wurtzite AlN (P63mc), Y on Al's site next to a vacancy of Al, charge 0, spin 3/2, about Cs symmetry, nucleus: Al with 4 N at 1.87 to 1.88 Å, 1.88 Å from the atom with the most spin, mean of 2 alike by PBEsol on HSE06 geometries (remark: the sign means little, as η is near 1) -> quadrupole coupling eQVzz/h of ²⁷Al 2.74 MHz